optB88-vdW predicts that beta-lithium orthotantalate (remark: doubtful: it includes the strain energy of another functional's geometry) has a formation energy of -2.78 eV per atom.
HSE06 gives Ni substituting for Ir in a sheet of IrSF (1 in 12) (remark: doubtful) an ionization potential of 5.91 eV.
r²SCAN gives Cd6HgS3Te4 [R3m] a lattice constant a of 4.433 Å and a lattice constant c of 76.09 Å.
HSE06 predicts that the (100) monoclinic CdK2Cl4 surface [C2/m, monoclinic] (film thickness 11.5 Å) has an ionization potential of 7.09 eV.
r²SCAN gives a neutral Mg-on-Cu antisite defect in rhombohedral CuAu3Mg4 [R-3m, rhombohedral] (32-atom simulation cell, with respect to the elemental phases) a formation energy of -0.09 eV.
ωB97X predicts that monoclinic Mg5SrSe2S4 [C2, monoclinic] has a calculated band gap of 8.39 eV.
r²SCAN predicts that tetragonal Pd4RhTi5 [P4/mmm, tetragonal] has a density of states within about 0.2 eV of the Fermi level of 1.198 states/eV per atom.
GGA-PBEsol gives ScIn3Al4N8 [P3m1] a formation energy of -0.88 eV per atom.